Calculated properties

compound	system	method	result
intermediate in the aqueous cleavage of the Zr-N bond of Zr(OH)3-NH2 (a cluster model of the oxidised surface of a nitride of Zr) by F⁻	3 further explicit waters, etchant at 1 mol/L, a path on which the metal first binds the new group; at this point: with the bond whole and a new group other than water on the metal	ωB97M-V/SMD//B3LYP-D4	Zr-N Wiberg bond order (bond to the leaving group) 0.30; intrinsic atomic orbital charge on the central Zr 1.70 e; intrinsic atomic orbital charge on the leaving N -0.80 e; Zr-F Wiberg bond order (new bond) 0.58
second transition state in the aqueous cleavage of the Zr-N bond of ZrF3-NHZr(OH)3 (a cluster model of the oxidised surface of a nitride of Zr) by HF2⁻	3 further explicit waters, etchant at 1 mol/L, a path on which the metal first binds the new group; at this point: Zr-F forms	ωB97M-V/SMD//B3LYP-D4	Zr-N Wiberg bond order (bond to the leaving group) 0.60; intrinsic atomic orbital charge on the central Zr 1.94 e; intrinsic atomic orbital charge on the leaving N -0.98 e; Zr-F Wiberg bond order (forming bond) 0.04
the first intermediate in the aqueous cleavage of the Zr-N bond of ZrF3-NHZr(OH)3 (a cluster model of the oxidised surface of a nitride of Zr) by H2O2 (keeping its O-O bond)	3 further explicit waters, etchant at 1 mol/L, a path on which the metal first binds the new group; at this point: with the bond whole and a new group other than water on the metal	ωB97M-V/SMD//B3LYP-D4	Zr-N Wiberg bond order (bond to the leaving group) 0.41; intrinsic atomic orbital charge on the central Zr 1.84 e; intrinsic atomic orbital charge on the leaving N -0.98 e